DFT results

With r2SCAN, we obtain for an O atom (bonded to 1 In, 1 Ga and 1 Zn; 3.04 Å from the defect) at an O vacancy (charge +2; the missing O was bonded to 1 In, 1 Ga and 1 Zn; nearest metals In at 2.2 Å, Zn at 2.2 Å, Ga at 2.8 Å, Zn at 3.1 Å and In at 3.5 Å) in amorphous InGaZnO4 of low density (5.24 g/cm³) (remark: not checked against measurements; a learned potential made the glass; includes a lasting rearrangement of the glass; without the cell's charged background, about 0.2 eV higher per unit of positive charge; with the core hole its sign may differ) an initial-state O 1s binding-energy shift (relative to its element's mean in the defect-free film) of 0.13 eV and an initial-state O 1s binding-energy shift (relative to the same atom without the defect) of 0.30 eV.